[PBEsol+SOC] Sr2CoBiO6 (I4/m): density of states within about 0.2 eV of the Fermi energy = 0.563 states/eV per atom, maximum local spin moment = 0.977 μ_B, largest single-atom μ_orb (magnitude) = 0.143 μ_B
[PET-OMat-S (machine-learned potential)] orthorhombic CoPdPtRu (#47): bulk elastic modulus = 204 GPa
[PET-OMat-S (machine-learned potential)] tetragonal Al2NiRu (#123), +3% biaxial strain in the (100) plane, other dimensions held: ΔE vs. the undeformed cell = 28.27 meV/atom, mean biaxial stress (tension positive) = 10.97 GPa
[r2SCAN+rVV10] Ne (Im-3m), at 1.5 GPa: cell volume per atom = 13.7 Å3/atom
[GGA-PBEsol] MoPt5Cu4 (P4/mmm), -1% biaxial strain in the (001) plane: density of states within about 0.2 eV of the Fermi energy = 0.770 states/eV per atom, ΔE vs. the undeformed cell = 2.305 meV/atom, mean biaxial stress (tension positive) = -2.635 GPa
[r²SCAN] tetragonal AsCoNi (#129): cell volume per atom = 12.2 Å3/atom
[MS1] tetragonal NbPb2TaY2 (#115): density of states within about 0.2 eV of the Fermi energy = 0.969 states/eV per atom
[r²SCAN] monoclinic GeO5Sc2 (#15), +2% uniaxial strain along [010]: a = 10.85 Å, lattice parameter b = 10.70 Å, length of lattice vector c = 10.60 Å, crystallographic density D_x = 3.936 g/cm3, average nearest-neighbor distance = 1.868 Å, shortest Sc nearest-neighbour distance = 2.043 Å
[HSE] Hf2NbMo3 (R-3m), +2% biaxial strain in the (0001) plane: cell volume per atom = 18.6 Å3/atom
[RPA@r2SCAN] cubic TiV4W (#216) (remark: doubtful: it includes the strain energy of another functional's geometry): E_form = 0.02 eV atom⁻¹
[HSE06+D3(BJ)] triclinic C4H8N10O8 (#2), at 1 GPa (remark: doubtful: the cell isn't fully relaxed): computed lowest direct bandgap = 3.904 eV, hole effective mass (harmonic mean over directions) = 7.843 mₑ
[r2SCAN+rVV10] MgVI4 (P2/m): maximum local spin moment = 2.652 μ_B